We ran r2SCAN meta-GGA on the Mn_Cu-N_i pair in copper dialuminide (No. 140) (θ-type cell of 96 sites, r = 3.87 Å, 1 common host neighbour, 4 Al around N) and found that its shortest N-Al distance is 1.89 Å.